Calculated properties

- AlN(10-10)-supported Mo_6 cluster (bare support), lowest heaped or upright form: r²SCAN+rVV10 shortest Mo-Mo distance within the cluster 2.20 Å, shortest distance to a surface N atom 2.03 Å, net Bader charge on the cluster 0.66 e, net Hirshfeld spin moment on the cluster 0.0 μB, adhesion energy against the free cluster frozen in this shape (positive if bound) 9.96 eV
- Fe + I system (two neutral atoms in free space), lowest electronic state found, relative to the separate atoms: scalar-relativistic ωB97M-V (remark: not checked against measurements) interaction energy (0.3 Å apart) 8572.6 eV, interaction energy (0.35 Å apart) 5794.5 eV, interaction energy (0.4 Å apart) 4059.4 eV, interaction energy (0.45 Å apart) 2922.1 eV, interaction energy (0.5 Å apart) 2098.7 eV, interaction energy (0.6 Å apart) 1126.5 eV
- an isolated pair of neutral Rb and Pb atoms, lowest electronic state found, spin-unrestricted: scalar-relativistic PBE0 (remark: unlike r2SCAN's) net number of unpaired spins (0.6 Å apart) 3
- β-Si3N4 in P63/m, interstitial Pt, in its lowest form at each charge: HSE06 hybrid DFT (remark: not checked against measurements) relaxation volume (charge 0) 3.4 Å³, slope of the formation energy with tensile biaxial strain in the (001) plane (charge 0) -55 meV/%, slope of the formation energy with tensile strain under uniaxial stress along [100] (charge 0) -16 meV/%
- surface decomposition of CHCHCHCHCC* to CCHCHCHCC* + H* on the Si termination of tetragonal-phase WSi2(112): rev-vdW-DF2 (remark: the surface itself rearranges) C-H distance in the transition state (breaking bond) 1.72 Å, magnitude of the transition state's imaginary frequency (rigid slab) 805 cm-1, net Bader charge on the adsorbate in the transition state -3.75 e, zero-point correction to the forward barrier -0.20 eV
- amorphous Ga-Zn-O with Ga:Zn = 5:1, O atom (bonded to 1 Ga and 2 Zn; to 1 Ga and 3 Zn without the defect; 3.02 Å from the defect) at an O vacancy holding one H (charge +1; as H on metal; the missing O was bonded to 2 Ga and 2 Zn; nearest metals Ga at 1.9 Å, Zn at 2.0 Å, Zn at 2.3 Å, Ga at 2.4 Å and Ga at 3.2 Å): LAK on r²SCAN geometries (remark: such values missed their lab check; a learned potential made the glass) quadrupole coupling C_Q of ¹⁷O 4.23 MHz
- wurtzite Al0.75Sc0.25N doped with 16.7% La on the cation sites, (0001) film at -1% biaxial strain, one quasi-random Al28Sc12La8N48 cell, uniform polarization reversal through the layered hexagonal structure: DFT (PBEsol) (remark: not checked against measurements) switching barrier 316.4 meV per formula unit, energy of the reversed state relative to the start, with the dopants left in place -6.9 meV per formula unit, spontaneous polarization (half the charge switched along c) 108.1 μC/cm²
- hydroxyl-covered (0001) face of alpha-Al2O3 bearing 15.3 bridged OH groups per square nanometre, C atom (in C10H14IrO4; bonded to O and 2 C; C-O 1.28 Å, C-C 1.40 to 1.50 Å; one of 2 alike) of the adsorbed product of the step O-H* + Ir(acac)3 → O-Ir(acac)2* + Hacac, coverage 0.73 per nm²: r²SCAN ΔSCF on r²SCAN+rVV10 geometries (remark: not checked against measurements; the product may have lower forms) initial-state part of the C 1s shift (relative to C bonded to O and 2 C in gaseous Ir(acac)3) 0.04 eV
- C adatom on Ta(110), 1.6 C atoms/nm², most stable site: rev-vdW-DF2 height of C above the clean surface's top atoms 0.33 Å, distance from C to the nearest Ta 2.05 Å, Bader charge of C -1.63 e
- P(CH3)3 adsorbed on Al-terminated θ-CuAl2(001) precovered with 10.9 Al per nm², 1.46 nm² cell: rev-vdW-DF2 net Bader charge on the adsorbate -0.06 e, work function change on adsorption -1.02 eV, highest harmonic wavenumber of the adsorbate 3033 cm-1
- GaN(0001), with OH on three in four of the top Ga atoms and H2O on the rest, band of the torsion of OH bonded to Ga (the 2nd highest in wavenumber of 4 such; 2 modes per cell), 1.0 nm² cell: DFT (PBEsol) (remark: not checked against measurements; the slab has an unscreened polarization field) infrared intensity (per cell, field normal to the surface) 12 km/mol
- amorphous In-Ga-Zn oxide (In:Ga:Zn = 2:3:1), Ga atom (bonded to 4 O; 2.32 Å from the defect) at an O vacancy (charge +2; the missing O was bonded to 1 In and 2 Ga; nearest metals In at 2.1 Å, Ga at 2.3 Å, Ga at 2.5 Å, Ga at 2.6 Å and Ga at 3.5 Å): r2SCAN meta-GGA (remark: not checked against measurements; a learned potential made the glass; without the cell's charged background, about 0.2 eV higher per unit of positive charge; with the core hole its sign may differ) initial-state Ga 1s binding-energy shift (relative to its element's mean in the defect-free film) 0.27 eV, initial-state Ga 1s binding-energy shift (relative to the same atom without the defect) 0.02 eV
- a-HfO2 with an OH site density of 6.7 sites/nm², reaction O-H* + Hf(NEtMe)4 → O-Hf(NEtMe)3* + HNEtMe (Hf(NEtMe)4 = tetrakis(ethylmethylamido)hafnium) at a full inhibitor layer of acetylacetone (enol) (bound by Hacac + OH* → C5H7O2* + H2O; 3.3 per nm²), 1.19 nm² cell, gas at 10 Pa: transition-state theory on optB88-vdW//r²SCAN+rVV10 (remark: not checked against measurements; a surface atom is drawn up, over an unknown barrier; an unconfirmed saddle; crowded by its periodic images; one patch of a glass that a learned potential made; with estimated vibrations) Arrhenius activation energy of the reaction from the adsorbed state (250 °C) 1.90 eV, log10 of the rate constant of the reaction from the adsorbed state in s⁻¹ (250 °C) -9.0
- α-quartz silica, As_O: r²SCAN with HSE06 band edges (remark: this method missed its lab check) lowest stable charge -1 e
- gas-phase dissociation Ti(OtBu) → Ti + OtBu: PBE0-D3(BJ)//ωB97X-D3(BJ) (remark: not checked against measurements; a ground state's spin is unsure) bond dissociation energy at 0 K 4.05 eV
- SiGe (F-43m) with Bi on 3.12% of the Ge sites (7.3×10²⁰ cm⁻³), ordered alloy, periodic array of neutral dopants, at the undoped r2SCAN lattice, no spin-orbit coupling: TASK on r²SCAN geometries (remark: the same calculation in HSE06 missed its lab check) optical effective mass (undoped host with as many electrons in rigid bands) 0.353 m_e, unscreened plasma energy (undoped host with as many electrons in rigid bands) 1.69 eV